DFT results

Within r2SCAN+rVV10, La4PdPTe2 (P2/m, monoclinic) is found to have a nearest neighbours (La–P) of 2.99 Å, a nearest neighbours (La–Pd) of 3.02 Å and a nearest neighbours (La–Te) of 3.23 Å.
CeTe2 (P4/nmm, tetragonal) was studied in r2SCAN+rVV10, where its mean Bader charge (Ce) equals 1.67 e and its mean Bader charge (Te) equals -0.83 e.
Sr3Pt4In4 (Immm, orthorhombic) was studied in DFT (r2SCAN), where its elastic constant (C11) equals 98.4 GPa, its elastic constant (C12) equals 88.4 GPa, its elastic constant (C13) equals 66.9 GPa, its elastic constant (C22) equals 96.9 GPa, its elastic constant (C23) equals 46.0 GPa and its elastic constant (C33) equals 129 GPa.
Cu2ZnGaS4 (I-42m) was studied in DFT (r2SCAN) (remark: metallic, and in good metals electrons carry most of the heat), where its bulk over shear modulus equals 2.71, its longitudinal sound speed equals 5.35 km/s, its transverse sound speed equals 2.66 km/s, its mean sound speed equals 2.99 km/s, its Debye temperature equals 336 K and its minimum lattice thermal conductivity equals 0.85 W/(m K).